First-principles data

## wurtzite GaN [P63mc], interstitial P
DD-RSH-CAM results
minimum P–N interatomic distance in charge state +3: 1.71 Å
minimum P–N interatomic distance in charge state +1: 1.71 Å
minimum P–N interatomic distance in charge state 0: 1.61 Å
minimum P–N interatomic distance in charge state -1: 1.67 Å

## a-In-Ga-Zn-O (In:Ga:Zn = 4:2:3) containing an H_i defect, 168-atom sample no. 3
HSE06 + transition-state theory with r2SCAN prefactors results
remark: a learned potential made the glass; the activation energy is too high, to judge by measurements; corrected for the glass's own relaxation
log D (base 10, D in cm²/s) for the +1 charge state at 100 °C: -18.6
log D (base 10, D in cm²/s) for the +1 charge state at 200 °C: -14.8
log D (base 10, D in cm²/s) for the +1 charge state at 300 °C: -12.4
log D (base 10, D in cm²/s) for the +1 charge state at 400 °C: -10.7

## amorphous In-Ga-Zn oxide (In:Ga:Zn = 2:1:2), O atom (neighbours Ga at 1.81 Å (which has 5 O), Ga at 1.83 Å (3 O), Zn at 2.04 Å (5 O); 2.73 Å from the defect) at an O vacancy (charge +1; the missing O was bonded to 1 In and 2 Ga; nearest metals Ga at 1.6 Å, Ga at 2.0 Å, In at 2.5 Å, Zn at 3.4 Å and Zn at 3.5 Å)
r2SCAN results
remark: a learned potential made the glass; the structure isn't a minimum in HSE06; it may ionize in a larger cell; this form is never the stable one in HSE06
spin-up minus spin-down s-electron count in the atomic PAW sphere: 0.006 electrons
l = 1 projected spin population in the atom's PAW augmentation sphere: 0.049 electrons

## HOCl + GeH2(GeH3)2 → HCl + GeH(OH)(GeH3)2 (in water), undissociated molecules at 1 mol/L in pure water, no explicit solvent
PBE0-D3(BJ)/SMD//B3LYP-D4 results
remark: checked against only a few measurements
Δ_rG(25 °C): -263.2 kJ mol⁻¹

## 4H-SiC [P63mc], Cl on C's site next to a vacancy of Si, 4H polytype, charge +1, spin 1, on the hexagonal site of Si and the quasi-cubic site of C, about Cs symmetry, nucleus: Si with 4 C at 1.83 to 1.91 Å, 1.83 Å from the atom with the most spin, mean of 4 alike
PBEsol on HSE06 geometries results
remark: the isotropic part lacks core polarization
isotropic hyperfine interaction with the ²⁹Si nucleus: 8.16 MHz
²⁹Si dipolar hyperfine coupling T (A∥ = a_iso + 2T): -0.45 MHz

## W2C [P-31m], Mo on W's site, rich limits set by the pure elements or spontaneous vacancies, ignoring other compounds
RPBE on r2SCAN geometries results
remark: not checked against measurements
solution energy of Mo under W-rich conditions, relative to bulk Mo: -0.25 eV
solution energy of Mo under C-rich conditions, relative to bulk Mo: -0.31 eV

## cubic In2O3, Ni substitutional on In, S6-symmetric In site, charge +1, no free-carrier scattering, 1e20 defects/cm³
r2SCAN + T-matrix and Boltzmann transport results
remark: this method missed its lab check on dopants that give free carriers; the defect's scattering is probably a little low; the change in the bonds probably reaches beyond the atoms calculated
thermal conductivity (lattice part, 200 K): 20.6 W/m-K
thermal conductivity (lattice part, 400 K): 9.16 W/m-K
thermal conductivity (lattice part, 600 K): 6.14 W/m-K

## adsorbate-free Mo(110), surface Mo atom (bonded to 10 Mo, and to Cl of the adsorbate; 0.1 Å above the adsorbate-free surface's top heavy atom; one of 3 alike) beside intact adsorbed SiCl4, coverage 0.89 per nm²
r2SCAN ΔSCF on r2SCAN+rVV10 geometries results
remark: its lab check passed, but had no case like this; at best metastable, as a reacted form is lower
Mo 3d5/2 core-level binding energy relative to E_F (calibrated against one experimental peak): 227.73 eV
ΔE_B(Mo 3d5/2) relative to the substrate line: -0.17 eV
initial-state term of ΔE_B(Mo 3d5/2) relative to the substrate line: -0.02 eV
final-state contribution to the Mo 3d5/2 core-level shift relative to the substrate peak: -0.15 eV